DFT results

Task: estimate the r2SCAN result for tetragonal YSc$_2$Fe [P4/mmm].
Answer: width of the photon-energy range with hyperbolic dispersion 0.00 eV and avg. Im ε$_{inter}$ for λ from 800 to 2500 nm 27

Q: What does r2SCAN give for La2Au4Ge3Bi [P-4m2]?
A: The width of the photon-energy range with hyperbolic dispersion is 0.00 eV and the avg. Im ε$_{inter}$ for λ from 800 to 2500 nm is 38.

Q: What does r2SCAN give for orthorhombic Sr$_2$Pd$_4$Ga$_3$ [Cmce]?
A: The width of the photon-energy range with hyperbolic dispersion is 0.00 eV and the avg. Im ε$_{inter}$ for λ from 800 to 2500 nm is 44.

Q: What does r2SCAN give for rhombohedral SrIr$_3$ [R-3m]?
A: The width of the photon-energy range with hyperbolic dispersion is 0.00 eV and the avg. Im ε$_{inter}$ for λ from 800 to 2500 nm is 57.

Task: estimate the r2SCAN result for Sc5PtAu2 [Pbam].
Answer: width of the photon-energy range with hyperbolic dispersion 0.00 eV and avg. Im ε$_{inter}$ for λ from 800 to 2500 nm 34

Task: estimate the r2SCAN result for V6CrSi [Amm2].
Answer: width of the photon-energy range with hyperbolic dispersion 0.00 eV and avg. Im ε$_{inter}$ for λ from 800 to 2500 nm 54

Q: What does r2SCAN give for tetragonal MgIrPd$_2$B [P4/mmm]?
A: The width of the photon-energy range with hyperbolic dispersion is 0.00 eV and the avg. Im ε$_{inter}$ for λ from 800 to 2500 nm is 37.

Task: estimate the r2SCAN result for tetragonal LaNiPdGe$_2$ [P4/nmm].
Answer: width of the photon-energy range with hyperbolic dispersion 0.00 eV and avg. Im ε$_{inter}$ for λ from 800 to 2500 nm 32